First-principles data

V3W5 in Im-3m, cubic was studied in MACE-MPA-0 (machine-learned potential), where its lowest optical-branch frequency at the BZ center (negative for an imaginary mode) equals 141.3 cm^-1.
Within PET-OMat-S (machine-learned potential), Zr6AuZn in Pm-3, cubic is found to have a lowest optical-branch frequency at the BZ center (negative for an imaginary mode) of 95.29 cm^-1.
CaCoS2O8 in C2/m, monoclinic was studied in MACE-MPA-0 (machine-learned potential), where its lowest optical-branch frequency at the BZ center (negative for an imaginary mode) equals 43.15 cm^-1.
NpB2Si in R-3m, rhombohedral was studied in PET-OMat-S (machine-learned potential), where its lowest optical-branch frequency at the BZ center (negative for an imaginary mode) equals -167.1 cm^-1.